Computed values

formula	symmetry	system	functional	remark	result
one F atom replacing one O atom in amorphous In-Ga-Zn oxide (In:Ga:Zn atomic ratio 1:2:1)	-	original O-site coordination: Ga, Zn and In at 1.85, 1.94 and 2.27 Å, respectively	HISS	a learned potential made the glass; not checked against measurements; one site in one model	reaction energy for filling the oxygen vacancy with ½F2 (charge state 0 → +1, Fermi level at the CBM, negative if favorable) -4.38 eV; reaction energy for filling the oxygen vacancy with ½F2 (charge state +2 → +1, Fermi level at the CBM, negative if favorable) -6.15 eV
gaseous BiEtCl2	-	-	PBE0-D3(BJ)	-	Bi-C bond length (central atom to ligand) 2.247 Å; Bi-Cl bond length (central atom to ligand) 2.444 Å; partial charge on the central Bi from IAO population analysis 1.00 e; QTAIM charge on the central Bi 1.33 e
MgCp2 adsorbed on chlorinated monoclinic HfO2(-111), with 2.3 terminal Cl and 6.9 bridging Cl per nm²	-	molecularly adsorbed at 0.76 per nm²	r2SCAN+rVV10	-	net atoms-in-molecules (Bader) charge on the adsorbate 0.03 e; change in vacuum level on adsorption -0.13 eV
3R-MoS2	-	point defect Cu(i)	HSE06	-	nearest-neighbour Cu–S distance, charge state +1 2.13 Å
one Al dopant at a first-layer Cu lattice site of the Cu(100) slab	-	-	rev-vdW-DF2	-	Δz of Al from the topmost clean-surface atoms (positive outward) 0.12 Å; Δr(Al) relative to the lattice site 0.12 Å; nearest Al–Cu separation 2.55 Å; net Bader charge of Al 1.09 e; max. host atom displacement 0.02 Å
clean TiN(100) surface	-	ordered monolayer of the phosphonic acid C4H11O3P (R-PO(OH)2 → RPO3H* + ½ H2, R = butyl), packing density 3.2 molecules/nm², 2 per supercell	optB88-vdW on rev-vdW-DF2 geometries	not checked against measurements; noisy by about 0.05 eV	substrate workfunction (WF) before SAM deposition 3.19 eV
hexagonal Pd2Si	-	-	PBEsol	not checked against measurements	Fermi surface area (both spin channels included) 16.1 Å⁻²; average Fermi velocity 7.29 ×10⁵ m/s; Fermi-level DOS per atom 0.197 states/(eV atom)
[Co(CH2N5)(OH)(H2O)3] (solvent: water)	-	trigonal bipyramidal, quartet, ligand bound by 1 ring N; ligand, in any protonation state: 5-aminotetrazolate	ωB97M-V/SMD//B3LYP-D4 with no outer waters	-	E(HOMO) -9.338 eV; lowest unoccupied MO energy (orbital may be spatially diffuse) 0.670 eV; continuum solvation energy -157.5 kJ mol⁻¹; molecular dipole moment 8.03 D
a-Al2O3 (7.2 OH/nm²)	-	tricarbonyl(trimethylenemethane)ruthenium adsorbed on a full inhibitor layer of (dimethylamino)trimethylsilane (bound by SiMe3(NMe2) + H* → SiC3H9* + C2H7N; 2.7 per nm²), 1.11 nm² surface unit cell	rev-vdW-DF2//r2SCAN+rVV10	not checked against measurements; one patch of a glass that a learned potential made; the slab has a lower form	molecular ΔE_ads (negative for binding) -0.57 eV
wurtzite GaN with Zn on 16.7% of the cation sites and Ta on 8.33% of the cation sites	-	stress-free, one quasi-random Ga36Zn8Ta4N48 cell, lowest unconstrained path found for polarization reversal in 48 formula units	r2SCAN	not checked against measurements	polarization switching barrier 104.9 meV per formula unit
the reaction ScCl* → Sc* + Cl* on Al/Sc-terminated Al3Sc(111) precovered with 12.1 N per nm²	-	1.16 nm² cell	rev-vdW-DF2	the layer has a lower arrangement that the search missed; the barrier may be too high, as the path starts above the reactants' lowest state; the surface itself rearranges; the layer rearranges into a higher form than its reference, and a lower one may exist; may include a further rebuilding of the surface	length of the breaking Sc-Cl bond in the transition state 4.09 Å; magnitude of the TS imaginary frequency with the slab atoms held fixed 53 1/cm; ZPE difference between transition state and initial state -0.01 eV
HfZrO4	Pc	vacancy of O next to interstitial H, polar orthorhombic phase, Hf and Zr in alternate (001) planes, charge -1, on the O site with 2 Hf at 2.13 to 2.25 Å and 2 Zr at 2.13 to 2.26 Å, atom: O with 1 Hf at 2.10 Å and 2 Zr at 2.14 to 2.15 Å, 4.2 Å from the defect	HSE06 ΔSCF on r2SCAN geometries	such values missed their lab check	O 1s BE shift referenced to the same crystallographic site in the pristine host -0.44 eV; O 1s core-level binding energy shift relative to the average over O sites in the perfect crystal -0.68 eV
amorphous indium gallium zinc oxide with an atomic ratio of In:Ga:Zn = 1:1:2	-	O atom (neighbours Zn at 1.95 Å (which has 5 O), Zn at 1.98 Å (4 O), In at 2.13 Å (4 O), Zn at 2.13 Å (4 O); 3.34 Å from the defect) at an O vacancy (charge +1; the missing O was bonded to 2 In and 2 Zn; nearest metals Zn at 1.9 Å, In at 2.0 Å, In at 2.5 Å, Zn at 3.0 Å and Ga at 3.4 Å)	LAK on r2SCAN geometries	not checked against measurements; a learned potential made the glass; this form is never the stable one in HSE06	¹⁷O isotropic hfcc -49.4 MHz; ¹⁷O hyperfine principal value (smallest in magnitude) -37.1 MHz; principal ¹⁷O hyperfine coupling constant of intermediate magnitude -37.3 MHz; ¹⁷O HFC tensor principal value of greatest magnitude -73.8 MHz
wurtzite AlN with Sn replacing Al at the 180° domain wall on (11-20)	-	armchair polarity-inversion boundary, defect charge +1, one per 107 Å² of interface, migration without kinks or bulging	HSE06 on r2SCAN+rVV10 geometries	not checked against measurements; uncorrected for its images' field, which can attract the wall	migration barrier for the domain-wall step through the defect, easier direction 1.905 eV; domain-wall step barrier through the defect, harder direction 1.905 eV; overall barrier to wall passage through the defect, lower-barrier direction 2.130 eV; ΔE_barrier for the DW to pass the defect, overall, harder direction 2.130 eV
amorphous SiO2 bearing 4.1 silicon-bound CH3 groups per square nanometer	-	Co atom (in a molecule with no bond to the surface; bonded to 5 C and Co; one of 2 alike) of intact adsorbed dicobalt hexacarbonyl tert-butylacetylene, adsorbate coverage of 0.69 per nm²	PBEsol ΔSCF on r2SCAN+rVV10 geometries	not checked against measurements; one small patch, and a learned potential made the glass; less sure for a transition metal in a compound	core-level Co 2p3/2 binding-energy shift (relative to Co bonded to 5 C and Co in gaseous CCTBA) -0.96 eV
C54-TiSi2	-	point defect Mg(Ti)	PBEsol	not checked against measurements	Ω_rel 5.4 Å³; rate of change of formation energy with (001) in-plane biaxial tensile strain -47 meV/%; dE_f/dε (uniaxial stress ∥ [100], tensile ε > 0) -4 meV/%
o-Hf0.25Zr0.75O2 (Pca2₁, polar) with 6.25% of O sites vacant and uncompensated	-	fully relaxed at zero stress, one Zr24Hf8O60 special quasirandom structure, uniform switching path that exchanges the polar and spacer layers	r2SCAN+rVV10	not checked against measurements; an electronic state is unsure; a structure wasn't relaxed in its final electronic state	energy of the switched state relative to the initial state, with the dopant sites unchanged 16.9 meV per formula unit
third transition state in the aqueous cleavage of the Si-O bond of Si(OH)3-OSi(OH)3 (a cluster model of SiO2) by HF2⁻ with NH4⁺	-	3 further explicit waters, etchant at 1 mol/L, its parts already together, associative path; at this point: Si-O breaks	ωB97M-V/SMD//B3LYP-D4	-	Wiberg bond index (WBI) for the Si-O bond to the departing group 0.22; q_IAO(central Si) 1.95 e; leaving O atom charge (IAO) -0.88 e
isolated neutral Si–Ta diatomic system	-	energies in the center-of-mass system, collision at zero impact parameter, lowest state found	scalar-relativistic PBE0	not checked against measurements; lacks spin-orbit coupling, which matters here	minimum approach distance at an energy of 1 eV 1.763 Å; minimum approach distance at an energy of 3 eV 1.687 Å; minimum approach distance at an energy of 10 eV 1.523 Å; minimum approach distance at an energy of 30 eV 1.299 Å; minimum approach distance at an energy of 100 eV 1.035 Å
amorphous In-Ga-Zn oxide (In:Ga:Zn = 2:1:2)	-	O atom (bonded to 2 In and 1 Zn; 3.75 Å from the defect) at an O vacancy holding two H (charge +2; as one H on metal and a hydroxyl; the missing O was bonded to 2 In, 1 Ga and 1 Zn; nearest metals Zn at 1.9 Å, In at 2.2 Å, Ga at 2.4 Å, In at 2.6 Å and Zn at 3.2 Å)	r2SCAN	not checked against measurements; a learned potential made the glass; without the cell's charged background, about 0.2 eV higher per unit of positive charge; with the core hole its sign may differ	initial-state oxygen 1s core-electron binding energy minus its mean value in the film without defects -0.61 eV; initial-state O 1s core-level binding energy shift relative to the same atom in the defect-free structure 0.29 eV
amorphous InGaZnO4	-	In atom (bonded to 6 O; 3.16 Å from the defect) at an O vacancy holding two H (charge +2; as one H on metal and a hydroxyl; the missing O was bonded to 3 In and 1 Zn; nearest metals In at 2.0 Å, In at 2.3 Å, In at 2.4 Å, Zn at 2.4 Å and Zn at 3.0 Å)	HSE06 on r2SCAN geometries	such values missed their lab check, which had only other elements; a learned potential made the glass	C_Q (e²qQ/h) of ¹¹⁵In -149 MHz
gaseous carbon dioxide (CO2)	-	O atom (bonded to C; one of 2 alike), isolated molecule	PBEsol ΔSCF on r2SCAN+rVV10 geometries	-	O 1s CEBE (vs. vacuum, calibrated to one measured line) 541.42 eV; O 1s core-level shift with respect to O bound to 2 H atoms in gaseous H2O 1.52 eV
amorphous In-Ga-Zn oxide (In:Ga:Zn = 1:4:1)	-	In atom (neighbours O at 2.01, 2.11, 2.22, 2.34 and 2.37 Å; nearest metal Ga at 2.94 Å; 2.32 Å from the defect) at an O vacancy (charge +1; the missing O was bonded to 3 In and 1 Ga; nearest metals Ga at 1.9 Å, In at 2.3 Å, In at 2.6 Å, In at 2.6 Å and Ga at 3.2 Å)	HSE06 on r2SCAN geometries	not checked against measurements; a learned potential made the glass; this method's Ga and In couplings were 30 to 70% too small in two measured radicals; the isotropic part lacks core polarization; this form is never the stable one in HSE06	¹¹⁵In Fermi contact hyperfine coupling 789 MHz; ¹¹⁵In HFCC (smallest-magnitude principal component) 767 MHz; principal value of A(¹¹⁵In) with the second-largest magnitude 770 MHz; ¹¹⁵In hyperfine coupling tensor principal component (largest in magnitude) 831 MHz
a-In-Ga-Zn-O (In:Ga:Zn = 1:1:4) containing an H_i defect	-	realization no. 4 of the 156-atom cell	HSE06 (relaxed in HSE06) + transition-state theory with r2SCAN prefactors	a learned potential made the glass; the activation energy is too high, to judge by measurements	log10 of the defect diffusivity in cm²/s, charge +1, 100 °C -15.3; log10 of the defect diffusivity in cm²/s, charge +1, 200 °C -12.3; log10 of the defect diffusivity in cm²/s, charge +1, 300 °C -10.4; log10 of the defect diffusivity in cm²/s, charge +1, 400 °C -9.1
polar orthorhombic (Pca21) ZrO2 with Dy on 18.8% of the cation sites and compensating vacancies on 4.69% of the O sites	-	no applied stress, random alloy modelled by one Zr26Dy6O61 SQS, single-domain, axis convention: 1 the longest axis, 3 parallel to P on the fluorite-referenced branch	PBEsol	not checked against measurements; the polar phase is strongly distorted; a more distorted form of the stress-free polar phase is lower	elastic modulus C44 60 GPa; elastic modulus C55 53 GPa; elastic modulus C66 70 GPa
amorphous Ga-Zn oxide (Ga:Zn = 1:1)	-	H atom (neighbours Ga at 1.64 Å (which has 3 O), Zn at 1.96 Å (3 O); nearest O at 2.82 and 2.84 Å) at an O vacancy holding one H (charge 0; as H on metal; the missing O was bonded to 2 Ga and 1 Zn; nearest metals Ga at 1.8 Å, Zn at 2.0 Å, Ga at 2.9 Å, Zn at 3.0 Å and Zn at 3.1 Å)	LAK on r2SCAN geometries	not checked against measurements; a learned potential made the glass; this form is never the stable one in HSE06	A_iso(¹H) 19.7 MHz; principal ¹H hyperfine coupling constant of least magnitude 16.0 MHz; principal ¹H hyperfine coupling constant of intermediate magnitude 16.1 MHz; ¹H A-tensor principal value (largest by absolute value) 26.9 MHz
otherwise H-covered Si(001)-2×1	-	reaction Si2H5* → SiH* + SiH4(g) (elimination from an adsorbed fragment; the group's SiH3 leaves with one of its own H atoms) at the two atoms of one dimer (Ge-Si2H5 and Ge-H), 2.36 nm² cell	HSE06-D3(BJ)//r2SCAN+rVV10	not checked against measurements	Ea (relative to the path's starting point) 1.89 eV; Eb,rev from an intermediate state 0.11 eV; overall activation energy, largest rise from any state to a later one, with desorption included 2.10 eV
a-In-Ga-Zn-O (In:Ga:Zn = 2:3:1) containing an O_i defect	-	at a site where it rests at charge 0 as a peroxide ion, with O bonded to In at 2.12 Å, In at 2.19 Å, and O bonded to Ga at 2.00 Å, Ga at 2.03 Å, Fermi level at the conduction band minimum, against ½O2	HSE06	a learned potential made the glass; not checked against measurements, and a related check on crystals missed; a single hole may be bound too weakly; one site in one model	energy required to form the defect in charge state -1 0.22 eV
gaseous Zn(NEtMe)	-	name: (ethylmethylamido)zinc	binary-encounter-Bethe (BEB) theory on Hartree-Fock orbitals with an ωB97M-V threshold	not checked against measurements	total EI cross section (50 eV) 12.8 Å²; total EI cross section (70 eV) 13.5 Å²; total EI cross section (100 eV) 13.2 Å²; total EI cross section (200 eV) 10.8 Å²; total EI cross section (500 eV) 6.61 Å²; total EI cross section (1000 eV) 4.12 Å²
MgO	#225	V(Mg)-V(Mg) pair, charge -2, spin 1, about D2h symmetry, nucleus: Mg with 6 O at 2.04 to 2.16 Å, 2.11 Å from the atom with the most spin, mean of 4 alike	HSE06	-	²⁵Mg quadrupolar coupling constant CQ 5.10 MHz; EFG asymmetry parameter η 0.04; Voronoi spin population of the atom -0.004 electrons; net s-electron spin within the atom's projector augmented-wave sphere -0.001 electrons; PAW-sphere p spin population of the atom -0.001 electrons
atomic Cl adlayer on Rh(111)	-	1.01 nm² surface supercell	rev-vdW-DF2	-	ΔEf per adsorbate at 1.0 nm^-2 vs. Cl2(g), mean -2.19 eV; ΔEf per adsorbate at 3.0 nm^-2 vs. Cl2(g), mean -2.18 eV; ΔEf per adsorbate at 4.0 nm^-2 vs. Cl2(g), mean -2.17 eV; ΔEf per adsorbate at 6.0 nm^-2 vs. Cl2(g), mean -2.05 eV; ΔEf per adsorbate at 7.0 nm^-2 vs. Cl2(g), mean -1.99 eV; ΔEf per adsorbate at 7.9 nm^-2 vs. Cl2(g), mean -1.89 eV
bare NiSi(010), in the setting Pnma, whose b is the shortest axis	-	C atom (bonded to O, and to Ni of the surface) of intact adsorbed CO, coverage 0.89 per nm²	RPBE ΔSCF on r2SCAN+rVV10 geometries	its lab check passed, but had no case like this; the thin slab distorts; the surface is metastable, as it has a lower form	C 1s binding energy (referenced to the Fermi level, calibrated to one measured line) 286.02 eV